formula  case  theory  work function Φ [eV]
CrB-type ZrAl  (100) surface plane  DFT (r2SCAN)  3.20